Calculated properties

Formula & Space group & System & Method & Remark & E$_{f}$ [eV] \\
\hline
KTiPSe$_{5}$ & P$\bar{1}$ & neutral P-on-Se antisite (P$_\text{Se}$) (site 4 of 4), 32-atom cell, chemical potentials of the pure elements & PBEsol & - & 1.71 \\
Cd$_{2}$Zn$_{5}$S$_{7}$ & R3m & neutral H interstitial (H$_\text{i}$), 42-atom cell, chemical potentials of the pure elements & PBEsol & - & 2.08 \\
In$_{3}$Ga$_{3}$AlSb$_{7}$ & P1 & neutral In interstitial (In$_\text{i}$), 28-atom cell, chemical potentials of the pure elements & r2SCAN & doubtful & 1.94 \\
BaPtAs$_{2}$O$_{8}$ & C2/m & neutral Ar interstitial (Ar$_\text{i}$), 36-atom cell, chemical potentials of the pure elements & PBEsol & - & 1.83 \\
HfTi4NbN6 & P4mm & neutral Nb-on-Ti antisite (site 1 of 4), 48-atom cell, from the pure elements & TM & doubtful: it includes the strain energy of another functional's geometry & 1.25 \\
Sc4NiCu2Ga & R-3m & neutral Ga vacancy, 32-atom cell, from the pure elements & r2SCAN+rVV10 & - & 2.12 \\
Ti$_{6}$CuZn & P4/mmm & neutral Ti vacancy (V$_\text{Ti}$) (next to 8 Ti and 4 Zn), 32-atom cell, chemical potentials of the pure elements & r2SCAN & - & 2.21 \\
La$_{2}$CuGa$_{4}$Al$_{3}$ & P$\bar{4}$m2 & neutral Al vacancy (V$_\text{Al}$) (5-fold site), 30-atom cell, chemical potentials of the pure elements & r2SCAN & - & 0.33 \\